{"compound": "NaKHCl", "space_group": "I-4m2, tetragonal", "method": "RPBE", "remark": "doubtful: the cell and its end members may not have kept one structure", "mixing enthalpy with respect to P4/mmm NaKCl2 and P4/mmm NaKH2 [meV per atom]": 28.34}
{"compound": "Na2K2HCl3", "space_group": "I4/mmm", "method": "GGA-PBEsol", "remark": "doubtful: the cell and its end members may not have kept one structure", "mixing enthalpy with respect to P4/mmm NaKCl2 and P4/mmm NaKH2 [meV per atom]": 19.91}